Calculated properties

compound & space group & system & method & remark & effective mass of electrons [m₀] \\
\hline
La4Hf3O12 & R-3, no. 148 & - & PBE & - & 1.66 \\
LuScB2S6 & R-3, no. 148 & - & PBEsol & - & 0.92 \\
SnGeSi14 & P-4m2, no. 115 & - & rSCAN & - & 0.27 \\
Pb2ZrSnO6 & P4/mmm, no. 123 & - & PBE & - & 0.28 \\
MgCdSn2O6 & R3, no. 146 & ε_biax = -2% in the (0001) plane & PBE & - & 0.23 \\
YGa2AlN4 & Pm, no. 6 & - & mBJ & - & 0.26 \\
Li2Co3NbO8 & R-3m, no. 166 & -3% uniaxial deformation along [1-100] & LDA & - & 1.13 \\
BaMgOS & Cmcm & - & r2SCAN & - & 0.51 \\
defect chalcopyrite HgGa2Se4 & I-4 & -0.75% uniaxial strain along [001] & MS2 & - & 0.14 \\
K2ScBO4 & F-43m, no. 216 & - & MS2 & - & 0.47 \\
Ga2AlAs3 & Imm2, no. 44 & ε_biax = +4.5% in the (001) plane & PBEsol & doubtful: the gap is so narrow that the bands may be inverted & 0.03 \\
ScGaAlN3 & I4mm, no. 107 & - & PBEsol & doubtful & 0.25 \\
cubic perovskite CsMgF3 & - & keeping the RbMgF3 lattice & PBEsol & - & 0.42 \\
Rb2TaNbO6 & P4/mmm & - & optB88-vdW & doubtful & 0.40 \\
SnSb2Te4 & - & sheet & GLLB-SC & - & 0.11 \\
Ca2PbP2 & P-4m2, no. 115 & - & PBE & doubtful: the gap is so narrow that the bands may be inverted & 0.50 \\
YYbAl2O6 & P-3m1, no. 164 & +3.6% [1-100]/[0001] shear strain & PBEsol & - & 0.39 \\
Ga3AlN4 & P3m1, no. 156 & - & LDA & - & 0.21 \\
Pb2SnTiO6 & Pmm2 & +0.8% biaxial strain in the (001) plane & LDA & - & 0.74 \\
MgAl2SiO6 & P-3m1, no. 164 & - & r2SCAN & - & 0.47 \\
Y2ScGaN4 & R-3m & -4.5% uniaxial strain along [1-100] & mBJ & doubtful & 0.47 \\
SnZnS2 & R3m, no. 160 & - & GLLB-SC & - & 0.53 \\
SnSiO4 & P2, no. 3 & - & PBE+D3(BJ) & - & 0.45 \\
HfZr2SnO8 & Amm2, no. 38 & - & PBEsol & - & 0.53 \\
CaMgCd2Cl8 & P2/m, no. 10 & +1.12% [010]/[100] shear strain & PBE+D3(BJ) & - & 0.47 \\
CsLiZnF4 & P4/mmm, no. 123 & at 2 gigapascals & mBJ & - & 0.67 \\
BaNi2As2O8 & R-3, no. 148 & - & TPSS & doubtful & 0.43 \\
Sr2ScTaO6 & Amm2 & - & PBE & - & 0.47 \\
Na3BN2 & P2_1/c, no. 14 & ε_biax = -0.8% in the (100) plane & rev-vdW-DF2 & - & 0.45 \\
WSe3 & P4/ncc, no. 130 & - & PBEsol & - & 0.32 \\
NaP2SbSe6 & C2 & - & r²SCAN+rVV10 & - & 0.68 \\
RbAgO & I4/mmm, no. 139 & ε_biax = -1% in the (001) plane & PBE & - & 0.54 \\